DFT results

Zr on a lattice site (Zr_C) in cubic diamond (C) (charge 0, atom: C with 3 C at 1.51 Å and 1 Zr at 2.11 Å, 2.1 Å from the defect) was studied in PBEsol ΔSCF on r²SCAN geometries (remark: such values missed their lab check), where its C 1s XPS chemical shift relative to the defect-free host equals -2.10 eV. A C atom (bonded to 3 H and N; one of 4 alike) of intact adsorbed SiMe2(NMe2)2 on bare monoclinic HfO2(-111) (coverage 0.76 per nm²) was studied in HSE06 ΔSCF on r²SCAN+rVV10 geometries (remark: not checked against measurements; at best metastable, as a reacted form is lower), where its C 1s CLS (ref.: C bonded to 3 H and 1 N in BDMADMS gas) equals 0.08 eV. Within r²SCAN ΔSCF on r²SCAN+rVV10 geometries, a C atom (bonded to 3 H and C; 0.6 Å above the adsorbate-free surface's top heavy atom) of intact adsorbed acetylacetone (enol) on OH-terminated amorphous Al2O3 (7.2 OH nm⁻²) (surface coverage 0.90 nm⁻²) (remark: not checked against measurements; one small patch, and a learned potential made the glass; the surface is metastable, as it has a lower form) is found to have a C 1s chemical shift ΔEb against C with 3 H and one C as neighbours (the heavy one at 1.49 Å) in acetylacetone vapour of -0.83 eV, an initial-state part of the C 1s shift (relative to C bonded to 3 H and C in gaseous Hacac, 1.49 Å from its heavy neighbour) of 0.17 eV and a final-state (screening) part of the C 1s shift (relative to C bonded to 3 H and C in gaseous Hacac, 1.49 Å from its heavy neighbour) of -1.00 eV. Within HSE06 ΔSCF on r²SCAN+rVV10 geometries, a C atom (in C4H8O; bonded to 3 H and C) of reacted butanal (inserted into a surface Si-N bond) on amorphous Si3N4 with 4.3 NH2 and 4.3 NH per nm² (coverage 0.86 per nm²) (remark: not checked against measurements; one small patch, and a learned potential made the glass; the surface is metastable, as it has a lower form; other products may be lower) is found to have a core-level C 1s binding-energy shift (relative to C bonded to 3 H and C in gaseous butanal) of -1.23 eV. Within PBEsol ΔSCF on r²SCAN+rVV10 geometries, a C atom (in C2H4O; bonded to H, O and C, and to O of the surface) of reacted MeCHO (inserted into a surface Si-O bond) on amorphous SiO2 after drying, with 1.4 free OH/nm² and exposed, strained Si centers (surface coverage 0.69 nm⁻²) (remark: not checked against measurements; one small patch, and a learned potential made the glass; the surface is metastable, as it has a lower form; other products may be lower) is found to have a core-level C 1s binding-energy shift (relative to C bonded to H, O and C in gaseous MeCHO) of -0.17 eV. A C atom (bonded to 3 H and Si; one of 4 alike) of intact adsorbed SiMe3(NHSiMe3) on distorted, bare (100) slab of cubic TaN (surface coverage 0.65 nm⁻²) was studied in PBEsol ΔSCF on r²SCAN+rVV10 geometries (remark: not checked against measurements; the thin slab distorts; the surface is metastable, as it has a lower form; the slab is probably too thin, so it may be 0.4 eV off; at best metastable, as a reacted form is lower; the hole is probably overscreened in this small cell), where its core-level C 1s binding-energy shift (relative to C bonded to 3 H and Si in gaseous SiMe3(NHSiMe3), after adding the adsorbate-free surface's work function) equals -0.43 eV. Within PBEsol ΔSCF on r²SCAN+rVV10 geometries, a C atom (bonded to 3 H and Si; C-Si 1.90 Å) of intact adsorbed SiMe4 on (2×2)-O_fcc/Ir(111) at θ_O = 0.25 (surface coverage 0.98 nm⁻²) (remark: not checked against measurements) is found to have a core-level C 1s binding-energy shift (relative to C bonded to 3 H and Si in gaseous SiMe4, after adding the adsorbate-free surface's work function) of -0.92 eV. A C atom (in C10H9ClHf; bonded to H, 2 C and Hf; one of 7 alike) of reacted HfCp2Cl2 (split into C10H9ClHf (on Mo), H (on Mo) and Cl (on Mo)) on adsorbate-free Mo(110) (surface coverage 0.89 nm⁻²) was studied in RPBE ΔSCF on r²SCAN+rVV10 geometries (remark: not checked against measurements; other products may be lower), where its core-level C 1s binding-energy shift (relative to C bonded to H, 2 C and Hf in gaseous HfCp2Cl2, after adding the adsorbate-free surface's work function) equals -1.04 eV. A C atom (bonded to 3 Si at 1.79 to 1.80 Å; 0.0 Å from the defect's centre; 0.8 Å into the 4H-SiC from the interface at the C face (000-1) of 4H-SiC) at a C dangling bond (backed by three Si) (charge -1; 0.8 Å into the 4H-SiC from the interface at the C face (000-1) of 4H-SiC) in a stack of 4H-SiC with SiO2 films on its polar faces (model 2) was studied in r²SCAN ΔSCF on HSE06 geometries (remark: atoms' shifts narrowly missed their lab check; one small model of the interface), where its defect-induced shift in the C 1s binding energy of the same atom equals -2.29 eV. Within r²SCAN ΔSCF on r²SCAN+rVV10 geometries, a C atom (in C9H24NO3Si, which has no bond to the surface; bonded to 2 H, O and C; 4.1 Å above the adsorbate-free surface's top heavy atom; one of 2 alike) of reacted (3-aminopropyl)triethoxysilane (turned into C9H24NO3Si (with H from the slab, with no bond to the surface)) on Ru(0001), with a full layer of H in fcc hollows (coverage 0.63 per nm²) (remark: not checked against measurements; other products may be lower; the hole is probably overscreened in this small cell) is found to have a core-level C 1s binding-energy shift (relative to C bonded to 2 H, O and C in gaseous APTES, after adding the adsorbate-free surface's work function) of 0.43 eV and a final-state (screening) part of the C 1s shift (relative to C bonded to 2 H, O and C in gaseous APTES, after adding the adsorbate-free surface's work function) of -1.36 eV. A C atom (bonded to F and 2 C; one of 2 alike) of intact adsorbed hexafluorobutadiene on bare CoSi2(111) slab whose topmost trilayer is Si–Co–Si (surface coverage 0.91 nm⁻²) was studied in PBEsol ΔSCF on r²SCAN+rVV10 geometries (remark: not checked against measurements; at best metastable, as a reacted form is lower), where its core-level C 1s binding-energy shift (relative to C bonded to 2 C and F in gaseous C4F6, after adding the adsorbate-free surface's work function) equals -2.68 eV. C substituting for B (C_B) in BN (space group F-43m) (charge -1, atom: C with 3 N at 1.48 to 1.49 Å and 1 B at 1.61 Å, part of the defect) was studied in HSE06 ΔSCF on r²SCAN geometries (remark: such values missed their lab check), where its C 1s BE shift referenced to the carbon-on-nitrogen defect with charge -1 equals 5.45 eV. A C atom (in C5MoO5; bonded to O and Mo, and to 2 Ru and Al of the surface) of reacted Mo(CO)6 (split into C5MoO5 (on Al and Ru) and CO (on Al and Ru)) on clean RuAl(110) surface (surface coverage 1.00 nm⁻²) was studied in RPBE ΔSCF on r²SCAN+rVV10 geometries (remark: not checked against measurements; other products may be lower), where its chemical shift ΔEb of the C 1s photoelectron line after adding the work function of the surface without adsorbates, taking C attached to O and Mo in gas-phase Mo hexacarbonyl as zero equals -3.45 eV. A C atom (in C8H24N4Zr; bonded to 3 H and N; one of 8 alike) of reacted Zr(NMe2)4 (split into C6H18ClN3Zr (with Cl from the slab, with no bond to the surface) and C2H6N (on Si)) on (2×1)-reconstructed Si(100) surface with each dimer atom capped by one Cl (surface coverage 0.85 nm⁻²) was studied in PBEsol ΔSCF on r²SCAN+rVV10 geometries (remark: not checked against measurements; other products may be lower), where its C 1s BE shift vs. C bonded to 3 H and N in TDMAZ vapor equals 0.18 eV. Within PBEsol ΔSCF on r²SCAN+rVV10 geometries, a C atom (bonded to 2 C and O, and to Ni of the surface) of intact adsorbed hexafluoroacetylacetone (enol) on clean (010) face of orthorhombic NiSi (Pnma, shortest axis b) (surface coverage 0.89 nm⁻²) (remark: not checked against measurements; the thin slab distorts; the surface is metastable, as it has a lower form) is found to have a core-level C 1s binding-energy shift (relative to C bonded to O and 2 C in gaseous Hhfac, 1.23, 1.43 and 1.54 Å from its heavy neighbours, after adding the adsorbate-free surface's work function) of -3.35 eV. Within PBEsol ΔSCF on r²SCAN+rVV10 geometries, a C atom (bonded to H and 2 C, and to Ti of the surface; one of 3 alike) of intact adsorbed Pt(MeCp)Me3 on bare C54-TiSi2(001) (coverage 0.64 per nm²) (remark: not checked against measurements; the thin slab distorts; the surface is metastable, as it has a lower form; partly dissociated, with a bond stretched by over 18%; at best metastable, as a reacted form is lower) is found to have a core-level C 1s binding-energy shift (relative to C bonded to H, 2 C and Pt in gaseous Pt(MeCp)Me3, 1.41, 1.43 and 2.33 Å from its heavy neighbours, after adding the adsorbate-free surface's work function) of -1.98 eV. A C atom (bonded to 2 H and C, and to Cu of the surface; one of 2 alike) of intact adsorbed C2H4 on adsorbate-free Cu(111) (surface coverage 1.14 nm⁻²) was studied in PBEsol ΔSCF on r²SCAN+rVV10 geometries (remark: not checked against measurements), where its chemical shift of the carbon 1s binding energy relative to C with 2 H and one C as neighbours in C2H4 vapour after adding the work function of the surface without adsorbate equals -1.97 eV. A C atom (bonded to O and Co, and to 3 Rh of the surface; one of 2 alike) of intact adsorbed dicobalt hexacarbonyl tert-butylacetylene on bare Rh(111) (coverage 1.01 per nm²) was studied in RPBE ΔSCF on r²SCAN+rVV10 geometries (remark: not checked against measurements; at best metastable, as a reacted form is lower), where its core-level C 1s binding-energy shift (relative to C bonded to O and Co in gaseous CCTBA, after adding the adsorbate-free surface's work function) equals -2.45 eV. A C atom (in C4H10O3P; bonded to 2 H and 2 C; one of 2 alike) of reacted BuPO3H2 (split into C4H10O3P (on Zr) and H (on O)) on (-111)-oriented monoclinic ZrO2 after surface hydroxylation (4.5 × 10¹⁴ OH/cm² in bridging sites) (surface coverage 0.75 nm⁻²) was studied in r²SCAN ΔSCF on r²SCAN+rVV10 geometries (remark: not checked against measurements; other products may be lower), where its core-level C 1s binding-energy shift (relative to C bonded to 2 H and 2 C in gaseous BuPO3H2, 1.52 and 1.52 Å from its heavy neighbours) equals -0.78 eV, its initial-state part of the C 1s shift (relative to C bonded to 2 H and 2 C in gaseous BuPO3H2, 1.52 and 1.52 Å from its heavy neighbours) equals 0.05 eV and its final-state (screening) part of the C 1s shift (relative to C bonded to 2 H and 2 C in gaseous BuPO3H2, 1.52 and 1.52 Å from its heavy neighbours) equals -0.83 eV. A C atom (bonded to 2 H, C and In; one of 3 alike) of intact adsorbed InEt3 on OH-terminated amorphous InGaZnO4 (6.9 OH nm⁻²) (surface coverage 0.86 nm⁻²) was studied in r²SCAN ΔSCF on r²SCAN+rVV10 geometries (remark: not checked against measurements; one small patch, and a learned potential made the glass; the surface is metastable, as it has a lower form), where its core-level C 1s binding-energy shift (relative to C bonded to 2 H, C and In in gaseous InEt3) equals -1.16 eV, its initial-state part of the C 1s shift (relative to C bonded to 2 H, C and In in gaseous InEt3) equals -0.35 eV and its final-state (screening) part of the C 1s shift (relative to C bonded to 2 H, C and In in gaseous InEt3) equals -0.81 eV. Within PBEsol ΔSCF on r²SCAN+rVV10 geometries, a C atom (in C2H3O2; bonded to 2 O and C) of reacted acetic acid (split into C2H3O2 (on In) and H (on O)) on clean bixbyite In2O3(111) surface (surface coverage 0.56 nm⁻²) (remark: not checked against measurements; other products may be lower; less sure, as electrons probably drifted into a level that the hole pulls down) is found to have a C 1s core-electron binding energy shift (ΔCEBE) relative to C bound to 2 O and C in an isolated AcOH molecule of -1.45 eV. Within PBEsol ΔSCF on r²SCAN+rVV10 geometries, a C atom (in C9H24HfN3; bonded to 2 H, N and C; one of 3 alike) of the adsorbed product of the step O-H* + Hf(NEtMe)4 → O-Hf(NEtMe)3* + HNEtMe on (2×1)-reconstructed Ge(100) surface with one Ge–OH and one Ge–H per dimer, all Ge–OH on the same side of the row (surface coverage 0.78 nm⁻²) (remark: not checked against measurements; the product may have lower forms) is found to have a C 1s core-level shift with respect to C bound to 2 H, N and C in gaseous TEMAH of -0.59 eV. A C atom (bonded to H, N and C; one of 2 alike) of intact adsorbed pyridine on clean NiAl(110) surface (surface coverage 1.08 nm⁻²) was studied in PBEsol ΔSCF on r²SCAN+rVV10 geometries (remark: not checked against measurements), where its core-level C 1s binding-energy shift (relative to C bonded to H, N and C in gaseous pyridine, after adding the adsorbate-free surface's work function) equals -1.29 eV. Within HSE06 ΔSCF on r²SCAN geometries, C substituting for Al (C_Al) in wurtzite AlN (space group P63mc) (charge -1, atom: C with 3 N at 1.58 to 1.59 Å and 2 Al at 2.21 to 2.23 Å, part of the defect) (remark: such values missed their lab check) is found to have a C 1s BE shift referenced to the carbon-on-nitrogen defect with charge -1 of 5.52 eV. Within HSE06 ΔSCF on r²SCAN+rVV10 geometries, a C atom (in C6H18N3Ti; bonded to 3 H and N; one of 6 alike) of the adsorbed product of the step O-H* + Ti(NMe2)4 → O-Ti(NMe2)3* + HNMe2 on OH-terminated amorphous Ta2O5 (4.7 OH nm⁻²) (surface coverage 0.79 nm⁻²) (remark: not checked against measurements; one small patch, and a learned potential made the glass; the surface is metastable, as it has a lower form; the product may have lower forms) is found to have a shift in carbon 1s binding energy from that of carbon bonded to 3 H and N in gaseous tetrakis(dimethylamino)titanium of -0.85 eV. A C atom (in C2H5; bonded to 3 H and C, and to W of the surface; one of 2 alike) of reacted AlEt3 (split into C2H5Al (on W) and 2 × C2H5 (on W)) on bare W(110) (coverage 0.88 per nm²) was studied in r²SCAN ΔSCF on r²SCAN+rVV10 geometries (remark: not checked against measurements; other products may be lower), where its core-level C 1s binding-energy shift (relative to C bonded to 3 H and C in gaseous AlEt3, after adding the adsorbate-free surface's work function) equals -0.09 eV, its initial-state part of the C 1s shift (relative to C bonded to 3 H and C in gaseous AlEt3, after adding the adsorbate-free surface's work function) equals 2.76 eV and its final-state (screening) part of the C 1s shift (relative to C bonded to 3 H and C in gaseous AlEt3, after adding the adsorbate-free surface's work function) equals -2.85 eV.